Calculated properties

Compound & Space group & Case & Functional & Result \\
\hline
Fe₂CoPd₂Ni₃ & C2/m & +1.6% biaxial strain in the (010) plane, other dimensions held & EAM (force field) & strain energy per atom 6.563 meV/atom; average in-plane normal stress (+ tensile, − compressive) 5.147 GPa \\
Si₃Ge₂Sn & P3m1 & +3.6% biaxial strain in the (0001) plane & DFT-LDA & strain energy per atom 29.53 meV/atom; average in-plane normal stress (+ tensile, − compressive) 5.449 GPa \\
VAlO₃ & R32 & +1.5% biaxial strain in the (0001) plane & MACE-MPA-0 (machine-learned potential) & strain energy per atom 5.212 meV/atom; average in-plane normal stress (+ tensile, − compressive) 5.700 GPa \\
Pt₂SSe₃ & - & two-dimensional (2D) nanosheet, -2% biaxial strain in its plane & GGA-PBEsol & strain energy per atom 9.988 meV/atom; average in-plane stress (tensile positive) -2.078 N/m \\
Ni₃Fe & Pmmn & +1% biaxial strain in the (001) plane & EAM (force field) & strain energy per atom 2.551 meV/atom; average in-plane normal stress (+ tensile, − compressive) 3.683 GPa \\
ZrTi₃O₈ & Pm & +1% uniaxial strain along [100] & rigid-ion Morse (force field) & strain energy per atom 0.080 meV/atom; uniaxial stress (+ tensile, − compressive) 0.269 GPa \\
MgCd4Zn3O8 & Pm & +2.4% uniaxial strain along [001] & GGA-PBEsol & strain energy per atom 1.912 meV/atom; uniaxial stress (+ tensile, − compressive) 1.942 GPa \\
Co₃NiSiGe & Pm & +3% biaxial strain in the (010) plane & PET-OMat-S (machine-learned potential) & strain energy per atom 15.51 meV/atom; average in-plane normal stress (+ tensile, − compressive) 7.089 GPa \\